Within r2SCAN, of the electrons alone, at long wavelengths, BeAs2O6 (space group C2) is found to have an optical refractive index of 1.732 and a refractive index anisotropy (Δn) of 0.048.
Within r2SCAN, of the electrons alone, at long wavelengths, two-layer pseudowollastonite (calcium metasilicate) is found to have an optical refractive index of 1.648 and a refractive index anisotropy (Δn) of 0.040. In the lab, it shows a refractive index of 1.611 (pseudowollastonite, at 589 nm). In the lab, CaSiO3 (wollastonite, P-1) shows a size of the birefringence of 0.014 (single crystal, at 589 nm).
LiHg₂InTe₄ (space group I4̄2m, No. 121) was studied in PBEsol, of the electrons alone, at long wavelengths, where its optical refractive index equals 3.311 and its refractive index anisotropy (Δn) equals 0.024.
Within r2SCAN, of the electrons alone, at long wavelengths, Na2CaMgF6 (space group P21/c) is found to have an optical refractive index of 1.396 and a refractive index anisotropy (Δn) of 0.003.
KMg₂Cd₂As₃ (space group P4̄m2, No. 115) was studied in PBEsol, of the electrons alone, where its optical refractive index equals 3.282 and its refractive index anisotropy (Δn) equals 0.191.
Within r2SCAN, of the electrons alone, Cs₂Li₂HfTe₄ (space group C2/m, No. 12) is found to have an optical refractive index of 2.536 and a refractive index anisotropy (Δn) of 0.566.
Na2ThTi3O9 (space group Pnma) was studied in r2SCAN, of the electrons alone, at long wavelengths, where its optical refractive index equals 2.345 and its refractive index anisotropy (Δn) equals 0.067.
BaSi₂B₂O₈ (space group P321, No. 150) was studied in r2SCAN, of the electrons alone, at long wavelengths, where its optical refractive index equals 1.630 and its refractive index anisotropy (Δn) equals 0.020. In experiments on BaSi2B2O8 (Pnma), the refractive index is 1.649 (at 589 nm, least principal value).